Cs2NiF6 (Fm-3m): calculated and measured properties

Lattice constant a: calculated: DFT-PBEsol 8.827 Å; DFT-r2SCAN 8.875 Å; DFT-PBE 9.081 Å | measured: 8.92 Å (cubic)